{"compound": "Cu(111) (clean surface)", "system": "surface Cu atom (bonded to 9 Cu, and to I of the adsorbate; level with the adsorbate-free surface's top heavy atom; one of 3 alike) beside intact adsorbed CF3I, surface coverage 1.14 nm⁻²", "method": "r2SCAN+rVV10", "shortest Cu-Cu bond distance [Å]": 2.48, "longest Cu-Cu bond distance [Å]": 2.57, "Cu–I bond length to the adsorbate [Å]": 2.70}